{"compound": "Al2CuCo3", "space_group": "#99", "system": "under biaxial strain of +3% in the (001) plane", "method": "optB88-vdW", "average volume per atom [Å³/atom]": 11.9}
{"compound": "GaFe5", "space_group": "#12", "system": "+0.8% uniaxial deformation along [010]", "method": "r2SCAN meta-GGA", "lattice parameter a [Å]": 8.554, "lattice parameter b [Å]": 4.109, "c-axis length [Å]": 5.012, "ρ_calc [g/cm³]": 8.049, "mean nearest-neighbor separation [Å]": 2.461, "minimum distance from Fe to its nearest neighbors [Å]": 2.443}
{"compound": "Mg4RhAg", "space_group": "P4/mmm", "method": "PET-OMAD-S (machine-learned potential)", "lowest Γ-point phonon frequency excluding acoustic modes (imaginary reported as negative) [cm^-1]": 62.81}
{"compound": "PtY2Te", "space_group": "#160", "method": "PET-OMat-S (machine-learned potential)", "heat of formation [eV atom⁻¹]": -1.28}